Calculated properties

According to DFT-HSE06, AgIrS₂ (R-3m) has a formation energy per atom of -0.47 eV atom⁻¹.

According to BSE on r2SCAN, TaOI₂Br (C2/m) has a linear dichroism at the O 1s absorption edge of 4.26 Mb and an E_CBM − E_peak for the first O K-edge XANES peak (BSE) of 0.2 eV.

According to r2SCAN+rVV10, In6Se7 (P21/m) has an elastic shear modulus of 21 GPa and a modulus of elasticity of 55 GPa.

According to r2SCAN+rVV10, LiGa2AlTe3 (P2/c) has a ρ of 4.59 g/cm^3, an energy above the convex hull of competing phases of 33 meV atom⁻¹ and an E_coh of 3.26 eV atom⁻¹.

According to DFT-r2SCAN, AgNi₂PdO₄ (C2/m) has a ρ of 7.49 g/cm^3, an energy above the convex hull of competing phases of 15 meV atom⁻¹, an E_coh of 4.29 eV atom⁻¹ and a DOS at E_F of 0.31 per eV per atom.

According to DFT-r2SCAN, Al₂Ge₂O₇ (P-1) has a magnetization M of 0.00 μB/atom.

At the DFT-r2SCAN level, LaAlN₂ (Pna2₁) shows a mean atomic volume of 15.0 A^3/atom.

According to DFT-r2SCAN, the (111) surface of GaWN3 (Cc) (remark: may be polar) has a specific surface energy of 1.14 J/m².

At the r2SCAN0 level, OF₂ (oxygen difluoride) (Aea2) shows a calculated bandgap energy of 7.57 eV.

At the DFT-r2SCAN level, Al₃Si₉O₃N₁₃ (P6₃/m) shows an elastic shear modulus of 105 GPa and a modulus of elasticity of 272 GPa.

According to DFT-HSE06, AuPS₄ (P-1) has a calculated lowest direct bandgap of 2.24 eV.

At the Meep, on r2SCAN+rVV10 with the gap of HSE06 level, In4GaN5 (P42/mnm) shows a 193 nm extinction ratio as a wire-grid polarizer of 55.8 dB and an optical transmission through the wire-grid polarizer (WGP) at 193 nm of 28 %.

According to HSE06+D3, TlAlTe₂ (I-42d) has a magnetization M of 0.00 μB/atom.

At the r2SCAN+rVV10 level, the (301) surface plane of HgZn₂Be₇Te₁₀ (C2) shows a specific surface energy of 0.49 J/m².

According to DFT-r2SCAN, LiY₃S₄ (Pm-3m) has a calculated bandgap energy of 0.00 eV.

According to DFT-r2SCAN, the (110) surface plane of CuMnS₂ (I-42d) has a WF of 5.71 eV.